## amorphous In-Ga-O with In:Ga = 3:1, O atom (bonded to 2 In and 1 Ga; 3.56 Å from the defect) at an O vacancy (charge 0; the missing O was bonded to 2 In and 1 Ga; nearest metals Ga at 1.6 Å, In at 2.0 Å, In at 2.6 Å, In at 2.9 Å and In at 3.7 Å)
r²SCAN results
remark: not checked against measurements; a learned potential made the glass; with the core hole its sign may differ
initial-state O 1s binding energy relative to the average for oxygen in the defect-free film: -0.13 eV
initial-state chemical shift of the O 1s XPS binding energy from the same atom's defect-free value: 0.06 eV

## amorphous In-Zn oxide (In:Zn = 1:2), Zn atom (bonded to 3 O; to 4 O without the defect; 1.90 Å from the defect) at an O vacancy (charge 0; the missing O was bonded to 2 In and 2 Zn; nearest metals In at 1.5 Å, Zn at 1.9 Å, In at 2.6 Å, Zn at 3.0 Å and Zn at 3.0 Å)
r²SCAN results
remark: such values missed their lab check; a learned potential made the glass
QCC C_Q for Zn-67: -20.6 MHz
asymmetry parameter η of the electric field gradient tensor: 0.60

## layered hexagonal (held flat) Al0.83Sc0.17N with Lu on 16.7% of the cation sites, stress-free, one quasi-random Al32Sc8Lu8N48 cell
r²SCAN+rVV10 results
effective coordination of Al atoms: 4.4
d_mean(Al), bond length: 1.976 Å
effective coordination of Lu atoms: 4.8
d_mean(Lu), bond length: 2.184 Å
effective coordination of Sc atoms: 4.8
d_mean(Sc), bond length: 2.111 Å

## Al2O3/SiO2 (IL)/Si(001), O atom (bonded to 3 Al at 1.79 to 1.95 Å; 4.5 Å into the amorphous Al2O3 from the SiO2/Al2O3 interface nearest the channel's lower face) in a stack
PBEsol ΔSCF on HSE06 geometries results
remark: atoms' shifts narrowly missed their lab check; one small model of the interface; a final state kept from drawing electrons into an empty level; includes this model's interface dipole
O 1s binding energy shift with respect to the average peak position within the amorphous SiO2 on the upper surface of the channel: -0.40 eV
ΔE_init(O 1s) relative to the mean binding energy inside the a-SiO2 on the channel's upper face: 0.06 eV
total minus initial-state O 1s core-level shift, both relative to the mean line inside the amorphous SiO2 on the channel's upper face: -0.46 eV

## gas-phase dissociative electron attachment e⁻ + SiCl2(OMe2) → SiCl(OMe2)⁻ (as loosely held pieces) + Cl
ωB97M-V//ωB97X-D3(BJ) results
remark: not checked against measurements
thermochemical threshold at 0 K: 3.86 eV

## α-aluminum oxide, substitutional Mg on the Al site paired with H in an interstitial position (Mg_Al–H_i), charge -1, spin 1/2, about C3 symmetry, nucleus: Al with 6 O at 1.83 to 2.02 Å, 3.65 Å from the atom with the most spin, mean of 3 alike
DD-PBE0 on HSE06 geometries results
remark: this charge is never the stable one
²⁷Al CQ: 2.25 MHz
integrated spin magnetization in the atom's Voronoi volume: 0.001 electrons

## B2 Lu1 Ru3 (space group P6/mmm), structure optimized with r2SCAN
r²SCAN+SOC + Boltzmann transport with a constant mean free path results
remark: the same calculation in r2SCAN missed its lab check
ordinary Hall coefficient R0 at 295 K in a weak field parallel to a (negative for electron-like carriers): 0.086 ×10⁻¹⁰ m³/C
initial slope dρ_H/dB of the ordinary Hall resistivity at 295 K for B ∥ c (negative if electron-like): 1.24 ×10⁻¹⁰ m³/C
ordinary Hall coefficient R0 in the weak-field limit at 295 K, averaged over directions (negative for electron-like carriers): 0.472 ×10⁻¹⁰ m³/C

## WZ GaN(0001) between Zr-terminated ZrB2(0001) plates with no voltage across them, 8 cation planes thick, AlB2-type ZrB2 strained to fit the film, abrupt single-domain model, at the interface that the polarization points toward
r²SCAN+rVV10 results
remark: not checked against measurements; the film reconstructed here
interface distance d from the film's terminal cations to the electrode's first atomic layer: 2.55 Å
Δz_buckling (first electrode layer): 0.00 Å
area-normalized Bader charge of the adjacent half-electrode: 8.97 e/nm²
average Bader charge per N atom in the film's outermost N layer: -1.75 e
maximum height of the film's N atoms above its outermost cation plane: 0.99 Å

## 4H-SiC(0001), with one H on each top Si atom, after adsorbing 1.0 HCl per nm², 0.98 nm² supercell
RPBE//r²SCAN+rVV10 results
remark: a rebuilt layer, which a real surface needn't reach; on the hexagonally stacked one of this polytype's two terraces; r2SCAN+rVV10 missed its lab check on level shifts
vacuum potential energy step change from the unmodified surface, relative to the deep-slab potential: 0.07 eV

## O-deficient orthorhombic Pca2_1 HfO2 with uncompensated vacancies on 6.25% of the O sites, Hf32O60 cell at zero stress, coherent polarization reversal via the tetragonal structure
r²SCAN+rVV10 results
remark: not checked against measurements
polarization reversal barrier: 73.9 meV per formula unit
total energy change on polarization reversal with the dopant configuration frozen: 0.1 meV per formula unit
half of the polarisation reversal 2P_s along the c-axis: 56.5 μC/cm²

## fully strained (unrelaxed in-plane) epitaxial V layer on Pt(111), 2 atomic layers
r²SCAN+rVV10 results
remark: the slab's magnetism may be an artefact
vacuum level relative to the Fermi level: 3.90 eV
shortest adlayer–Pt(substrate) interatomic distance, first adlayer: 2.61 Å
first-layer Bader charge per atom: 0.58 e
magnitude of the Hirshfeld spin moment per top-layer atom: 1.74 μB
d-band center (εd) of the topmost layer relative to EF: 0.69 eV

## Cl⁻ + TaCl4(AsH3)⁺ ion-pair channel of gas-phase TaCl5(AsH3) under electron impact
ωB97M-V//ωB97X-D3(BJ) results
remark: not checked against measurements
thermochemical threshold at 0 K: 6.92 eV

## gas-phase dissociative ionization e⁻ + MoO(OEt) → MoO + OEt⁺ (rearranged) + 2 e⁻
r²SCAN-D4//ωB97X-D3(BJ) results
remark: not checked against measurements
thermochemical threshold at 0 K: 10.80 eV

## a 5-layer stack of WSe2 in AbA BaB AcA CaC AcA stacking, sites lettered from the bottom, anions in capitals
r²SCAN+rVV10 results
interlayer gap d between layers 1 and 2 from the bottom, measured between facing atomic planes: 3.268 Å
interlayer gap d between layers 2 and 3 from the bottom, measured between facing atomic planes: 3.275 Å
interlayer gap d between layers 3 and 4 from the bottom, measured between facing atomic planes: 3.261 Å
interlayer gap d between layers 4 and 5 from the bottom, measured between facing atomic planes: 3.268 Å

## bcc-W(110)/B1-TiN(001)/bcc-W(110) trilayer with 2 atomic layers of TiN, bottom-up layer order, 15:12:15 surface meshes in the common cell, largest strain 2.2%, in-plane misorientation of close-packed rows 8° between layers 1 and 2 and 8° between layers 2 and 3
r²SCAN results
remark: an idealized interface
interlayer spacing between the TiN and the upper W: 2.12 Å
shortest N–W interatomic distance at the upper W/TiN interface: 2.10 Å
shortest Ti–W interatomic distance at the upper W/TiN interface: 2.65 Å

## reaction Ta(N(CH3)2)3(NH2)* + H* → Ta(N(CH3)2)2(NH2)* + HN(CH3)2* on N-terminated ε-TaN(10-11)
harmonic transition-state theory on r²SCAN+rVV10//rev-vdW-DF2 results
remark: the same calculation in rev-vdW-DF2 missed its lab check on barriers
common logarithm of the rate constant of the forward reaction in s⁻¹ per site, at 200 °C and unit coverages: -10.1
common logarithm of the rate constant of the forward reaction in s⁻¹ per site, at 300 °C and unit coverages: -6.0
common logarithm of the rate constant of the forward reaction in s⁻¹ per site, at 400 °C and unit coverages: -3.1
300 °C reverse rate constant per site at unit coverages, log10(k/s⁻¹): -3.7